DFT results

Compound	Space group	System	Theory	Remark	Result
reaction Cu(CF3C(O)CC(CF3)O)* → Cu* + CF3C(O)CC(CF3)O* on Al-terminated θ-CuAl2(001)	-	-	harmonic transition-state theory on r2SCAN+rVV10//rev-vdW-DF2	the same calculation in rev-vdW-DF2 missed its lab check on barriers	base-10 logarithm of the forward reaction rate constant in s⁻¹ at 200 °C 7.1; base-10 logarithm of the forward reaction rate constant in s⁻¹ at 300 °C 8.1; base-10 logarithm of the forward reaction rate constant in s⁻¹ at 400 °C 8.7
amorphous InGaZnO4	-	O atom (bonded to 1 In and 2 Ga; 3.20 Å from the defect) at an O vacancy holding one H (charge -1; as H on metal; the missing O was bonded to 2 In and 1 Ga; nearest metals Ga at 2.1 Å, Ga at 2.3 Å, In at 2.6 Å, In at 2.8 Å and In at 3.5 Å)	HSE06 on r2SCAN geometries	such values missed their lab check; a learned potential made the glass; it may ionize in a larger cell; metals trap two of the electrons, and in HSE06 such forms are almost never as stable as charge +1	electric quadrupole coupling constant C_Q of the O-17 nucleus 4.36 MHz
Si	-	(B_Si–In_Si) defect complex, charge -1, C3v symmetry, local vibrational mode: the only one, 2-fold degenerate	PBEsol at r2SCAN's lattice	-	ω_harm (64-site cell, 1 k-point) 654 1/cm
gas-phase reaction ReO3(OH) → ReO3 + OH	-	-	CCSD(T)//PBE0-D3(BJ)	not checked against measurements	BDE_298 436.6 kJ mol⁻¹
amorphous phase of In-Ga-Zn-O with 2:2:1 cation stoichiometry	-	Ga atom (bonded to 4 O at 1.81 to 1.90 Å) (the lower in coupling of 2 such), pristine, quenched model 1	LAK on r2SCAN geometries	such values missed their lab check; a learned potential made the glass	⁷¹Ga QCC (C_Q) -16.2 MHz
gallium nitride (GaN)	-	(P_N–N_i) defect complex, charge +1, atom: Ga with 3 N at 1.87 to 2.26 Å, 1 P at 2.11 Å and 2 Ga at 2.59 to 2.62 Å, part of the defect	r²SCAN	-	ground-state partial charge on gallium from Bader analysis 1.30 e; Δq_Bader(Ga) relative to the pristine bulk -0.31 e
gas-phase dissociative ionization e⁻ + SiMe(OMe) → Si(OMe)⁺ + CH3 + 2 e⁻	-	-	r2SCAN-D4//ωB97X-D3(BJ)	not checked against measurements	thermodynamic threshold energy at 0 K 9.29 eV
amorphous phase of In-Ga-Zn-O with 3:1:1 cation stoichiometry	-	O atom (bonded to 3 In at 2.11 to 2.17 Å), pristine, quenched model 1	HSE06 on r2SCAN geometries	such values missed their lab check; a learned potential made the glass	electric quadrupole coupling constant C_Q of the O-17 nucleus 3.97 MHz
zirconium nitride (ZrN)	No. 225	F at a vacancy trap on the Zr sublattice, F coordination: 3 Zr + 4 N, incl. E_f(V_Zr) vs. elemental Zr, F source: HF, H2 released	RPBE on rescaled r2SCAN geometries	not checked against measurements	dissolution energy neglecting zero-point vibrations 4.06 eV; ΔE_sol (with r2SCAN ZPE correction) 4.03 eV
gas-phase reaction e + GaBr3(CO) → CO⁺ + GaBr3 + 2e	-	-	B2GP-PLYP-D3(BJ)//ωB97X-D3(BJ)	not checked against measurements	thermodynamic threshold energy at 0 K 14.32 eV
aqueous [Cu(CH3O3S)(H2O)3]	-	roughly tetrahedral, singlet, ligand bound by 1 sulfuryl O; ligand, in any protonation state: methanesulfonate	ωB97M-V/SMD//B3LYP-D4 with no outer waters	-	HOMO energy -8.464 eV; ε_LUMO (orbital may be diffuse) 0.534 eV; solvation energy ΔE_solv in implicit solvent -113.7 kJ mol⁻¹; molecular dipole moment 7.16 D
Ni_3 on clean TiN(100)	-	lowest-energy isomer identified, without surface reaction	RPBE	the same calculation in r2SCAN+rVV10 missed its lab check	energy per atom to break the cluster up completely into isolated adatoms on the surface 0.64 eV; dissociation energy for loss of one atom as an isolated adatom 0.89 eV; E/atom above the bulk metal 1.30 eV; Eb/n relative to isolated gas-phase atoms (positive = bound) 2.84 eV
amorphous indium gallium oxide with an atomic In:Ga ratio of 3:1	-	In atom (with a share of the trapped electrons; neighbours O at 2.11, 2.13, 2.23, 2.31 and 2.38 Å; nearest metal Ga at 2.78 Å; 1.95 Å from the defect) at an O vacancy (charge 0; the missing O was bonded to 2 In and 1 Ga; nearest metals Ga at 1.6 Å, In at 2.0 Å, In at 2.6 Å, In at 2.9 Å and In at 3.7 Å)	LAK ΔSCF on r2SCAN geometries	not checked against measurements; a learned potential made the glass	indium 3d core-level binding energy minus its mean value in the film without defects -0.33 eV
gaseous SiMe3(SH)	-	name: trimethyl(sulfanyl)silane	binary-encounter-Bethe (BEB) theory on Hartree-Fock orbitals with an ωB97M-V threshold	not checked against measurements	total electron ionization cross section at 10 eV 0.144 Å²; total electron ionization cross section at 12 eV 0.619 Å²; total electron ionization cross section at 15 eV 2.13 Å²; total electron ionization cross section at 20 eV 5.96 Å²; total electron ionization cross section at 30 eV 11.2 Å²; total electron ionization cross section at 50 eV 15.2 Å²
aminated monoclinic HfO2(001), with 3.8 bridging NH2 and 3.8 bridging OH per nm²	-	etch step *Hf + *NH2 + HF(g) + H2O(g) → *Hf-F + H2O(g) + NH3(g) (HF turning NH2 into NH3, with H2O as the proton's relay), 1.06 nm² cell	RPBE//r2SCAN+rVV10	not checked against measurements; a better way to the gas may need less; the surface is metastable, as it has a lower form	ΔE_des for both gaseous products 0.57 eV
the gas-phase reaction CH3CH2SH + SiF(OSiH3)3 → HF + Si(OSiH3)3(SCH2CH3)	-	second reactant: a molecular model of a fluoride; surface modeled: silica	transition-state theory with Eckart tunneling on ωB97M-V//ωB97X-D3(BJ)	not checked against measurements	base-10 logarithm of the high-pressure-limit probability of reaction per collision at 100 °C -29.3; base-10 logarithm of the high-pressure-limit probability of reaction per collision at 200 °C -24.7; base-10 logarithm of the high-pressure-limit probability of reaction per collision at 300 °C -21.6; base-10 logarithm of the high-pressure-limit probability of reaction per collision at 400 °C -19.4